AsP2SeY4 (P2/m), biaxially strained by +1.5% in the (001) plane; DFT-HSE06; density of states within about 0.2 eV of the Fermi level 0.201 states/eV per atom; energy relative to the unstrained cell 5.282 meV/atom; mean in-plane stress, positive in tension 2.394 GPa
Rh (R-3m); DFT-PBEsol; density of states within about 0.2 eV of the Fermi level 1.487 states/eV per atom; mean Fermi velocity 4.104 10⁵ m/s; shear modulus (Hill average) 139.1 GPa; Young's modulus (Hill average) 360.6 GPa; energy relative to the fcc structure 28.82 meV/atom; Poisson's ratio (Hill average) 0.297; vs measured: Rh (Fm-3m): shear modulus = 153 GPa; Rh (fcc, Fm-3m): Young's modulus = 379 GPa (293 K), Poisson's ratio = 0.26 (298 K, annealed)